DFT results

Within WC, Ag$_{2}$Al$_{4}$Cu in P4/mmm is found to have a density of states within about 0.2 eV of the Fermi energy of 0.290 states/eV per atom.
Within r2SCAN+rVV10, BCoNY in P4/nmm is found to have a density of states within about 0.2 eV of the Fermi energy of 0.245 states/eV per atom.
Within PBEsol, L12 ZnPt3 in Pm-3m (on the lattice of MnPt3) is found to have a density of states within about 0.2 eV of the Fermi energy of 0.847 states/eV per atom and an average Fermi velocity of 4.497 10⁵ m/s.
Within r2SCAN+D3(BJ)-ATM, MgSn2 in C2/m is found to have a density of states within about 0.2 eV of the Fermi energy of 0.487 states/eV per atom and an average Fermi velocity of 11.33 10⁵ m/s.
Within PBEsol, Hf4ZnC2P in P-6m2 is found to have a density of states within about 0.2 eV of the Fermi energy of 0.527 states/eV per atom, a G$_{VRH}$ of 80.81 GPa, a VRH-averaged elastic modulus E of 205.6 GPa, a C$_{11}$ of 284.7 GPa, a C$_{12}$ of 91.19 GPa and a C$_{13}$ of 92.26 GPa.
rock-salt LaSe in Fm-3m was studied in PBEsol, where its density of states within about 0.2 eV of the Fermi energy equals 0.596 states/eV per atom, its average Fermi velocity equals 6.860 10⁵ m/s, its G$_{VRH}$ equals 34.65 GPa, its VRH-averaged elastic modulus E equals 90.55 GPa, its C$_{11}$ equals 195.8 GPa and its C$_{12}$ equals 19.18 GPa.
Within SCAN+rVV10, PtRh$_{4}$Ti in F$\bar{4}$3m is found to have a density of states within about 0.2 eV of the Fermi energy of 1.405 states/eV per atom.
beta1-AlCu$_{3}$ was studied in MGGAC, where its density of states within about 0.2 eV of the Fermi energy equals 0.256 states/eV per atom and its average Fermi velocity equals 12.23 10⁵ m/s.
Within SCAN+rVV10, TiTa2C2 in Immm is found to have a density of states within about 0.2 eV of the Fermi energy of 0.426 states/eV per atom.
Within mBEEF, L12 Ni3Sn in Pm-3m is found to have a density of states within about 0.2 eV of the Fermi energy of 0.659 states/eV per atom and an average Fermi velocity of 1.498 10⁵ m/s.
Within r2SCAN+SOC, Pt$_{2}$Ta in Immm (at 12 gigapascals) is found to have a density of states within about 0.2 eV of the Fermi energy of 0.477 states/eV per atom and an average Fermi velocity of 6.373 10⁵ m/s.
CIrV$_{2}$ in R3m (-0.5% [11$\bar{2}$0] uniaxial strain) was studied in r2SCAN+SOC, where its density of states within about 0.2 eV of the Fermi energy equals 0.489 states/eV per atom and its average Fermi velocity equals 3.203 10⁵ m/s.
Within LDA (VWN), In2GaTe2Se in P-3m1 (remark: doubtful) is found to have a density of states within about 0.2 eV of the Fermi energy of 0.416 states/eV per atom.
ordered PbSi$_{0.25}$Ge$_{0.75}$ in Pmm2 was studied in PBEsol, where its density of states within about 0.2 eV of the Fermi energy equals 0.460 states/eV per atom.
Within SG4, CuZn$_{6}$Zr$_{2}$ in P6/mmm (constrained to the Zr$_{2}$AgZn$_{6}$ lattice) is found to have a density of states within about 0.2 eV of the Fermi energy of 0.483 states/eV per atom.
Within WC, AlCNbZr in P$\bar{6}$m2 is found to have a density of states within about 0.2 eV of the Fermi energy of 0.385 states/eV per atom.